At the r2SCAN+U level, BaCoO2Br [Cmcm] shows a mean atoms-in-molecules (AIM) basin volume for Ba of 25.7 Å^3, a mean atoms-in-molecules (AIM) basin volume for Co of 12.3 Å^3, a mean atoms-in-molecules (AIM) basin volume for O of 15.5 Å^3 and a mean atoms-in-molecules (AIM) basin volume for Br of 41.1 Å^3.

According to DFT-r2SCAN, MoAs [P-6m2] has a mean atoms-in-molecules (AIM) basin volume for Mo of 15.0 Å^3 and a mean atoms-in-molecules (AIM) basin volume for As of 17.3 Å^3.

At the r2SCAN+rVV10 level, C₁₅H₁₂AgN₃O₃S [P1̄] shows a mean atoms-in-molecules (AIM) basin volume for Ag of 20.5 Å^3, a mean atoms-in-molecules (AIM) basin volume for C of 10.2 Å^3, a mean atoms-in-molecules (AIM) basin volume for O of 15.8 Å^3, a mean atoms-in-molecules (AIM) basin volume for N of 10.4 Å^3, a mean atoms-in-molecules (AIM) basin volume for H of 5.8 Å^3 and a mean atoms-in-molecules (AIM) basin volume for S of 24.6 Å^3.

According to DFT-r2SCAN, ordered Sr₀.₅Ca₁.₅Au [C2/m] has a mean atoms-in-molecules (AIM) basin volume for Sr of 22.4 Å^3, a mean atoms-in-molecules (AIM) basin volume for Ca of 22.4 Å^3 and a mean atoms-in-molecules (AIM) basin volume for Au of 51.1 Å^3.

At the DFT-r2SCAN level, ScZr2AgN [P4/mmm] shows a mean atoms-in-molecules (AIM) basin volume for Sc of 11.4 Å^3, a mean atoms-in-molecules (AIM) basin volume for Zr of 16.1 Å^3, a mean atoms-in-molecules (AIM) basin volume for Ag of 31.1 Å^3 and a mean atoms-in-molecules (AIM) basin volume for N of 13.0 Å^3.

At the r2SCAN+rVV10 level, C₁₁H₉AgCl₄N₂O₂ [P2₁] shows a mean atoms-in-molecules (AIM) basin volume for Ag of 22.1 Å^3, a mean atoms-in-molecules (AIM) basin volume for C of 8.4 Å^3, a mean atoms-in-molecules (AIM) basin volume for O of 16.4 Å^3, a mean atoms-in-molecules (AIM) basin volume for N of 10.6 Å^3, a mean atoms-in-molecules (AIM) basin volume for H of 6.2 Å^3 and a mean atoms-in-molecules (AIM) basin volume for Cl of 27.6 Å^3.

According to DFT-r2SCAN, Ca8IrPd2 [C2/m] has a mean atoms-in-molecules (AIM) basin volume for Ca of 18.2 Å^3, a mean atoms-in-molecules (AIM) basin volume for Ir of 60.6 Å^3 and a mean atoms-in-molecules (AIM) basin volume for Pd of 52.8 Å^3.

At the DFT-r2SCAN level, La2Zn [Cmcm] shows a mean atoms-in-molecules (AIM) basin volume for La of 30.6 Å^3 and a mean atoms-in-molecules (AIM) basin volume for Zn of 29.6 Å^3.